DFT results

* intermetallic BaPt2Cd4 [P4_2/mnm, #136], Hg_Cd, 1/16 substitution: PBEsol N(E) within ~0.4 eV of EF 0.363 states/eV per atom
* intermetallic TaNb4Ga3 [C2/c, #15], neutral V_Ta, cell size N_atoms = 32: MS-PBEl N(E) within ~0.4 eV of EF 0.657 states/eV per atom
* intermetallic Ta4Nb3 [C2/m, #12]: WC N(E) within ~0.4 eV of EF 1.357 states/eV per atom
* Hf2Nb2CN3 [P4/mmm], neutral Hf-on-Nb antisite, 32-atom cell: r2SCAN N(E) within ~0.4 eV of EF 0.374 states/eV per atom
* MnFe5Co2Ni2 [P4mm]: PBEsol (remark: doubtful) N(E) within ~0.4 eV of EF 1.254 states/eV per atom, near-EF spin polarization 3.57 %, maximum spin magnetic moment on a single atom 2.419 μ_B
* HfTa2Si2 [P4/mbm], neutral Ta vacancy, 30-atom cell: SCAN+rVV10 N(E) within ~0.4 eV of EF 0.331 states/eV per atom
* CdSn3Te4 (cadmium tin telluride) [Pm-3m, #221]: HSE06 (remark: doubtful) N(E) within ~0.4 eV of EF 0.086 states/eV per atom
* magnesium silicide [P-62m, #189], neutral Mg_Si (site 1 of 2), cell size N_atoms = 54: HSE06 N(E) within ~0.4 eV of EF 0.209 states/eV per atom